Calculated properties

According to r2SCAN meta-GGA, W_Ga near the a-Al2O3/a-InGa3Zn2O8 interface (0.6 Å into the amorphous InGa3Zn2O8 from interface 1) (remark: one site in one model; one charge is only metastable; includes a wider rearrangement of the stack; an unsure charge correction) has a trap energy E_T − E_V for the +3/+2 transition, with respect to the a-InGa3Zn2O8 valence band of 4.24 eV and a trap energy E_T − E_V for the +3/+1 transition, with respect to the a-InGa3Zn2O8 valence band of 3.20 eV. According to TASK, C_O with added H near the a-HfO2/a-InGa3Zn2O8 interface (1.9 Å into the amorphous InGa3Zn2O8 from interface 1) (remark: one site in one model; one charge is only metastable; the glass itself may hold the carrier; the same calculation in HSE06 missed its lab check) has a trap energy E_T − E_V for the +1/0 transition, with respect to the a-InGa3Zn2O8 valence band of 2.72 eV.